Computed values

Compound & Space group & Case & Theory & Energy difference ΔE with respect to the unstrained lattice [meV atom⁻¹] & avg. in-plane stress (+ = tension) [GPa] \\
\hline
Pb5SO8 & P21/c, monoclinic & +2% biaxial strain in (001), no Poisson relaxation & r2SCAN meta-GGA & 2.975 & 1.257 \\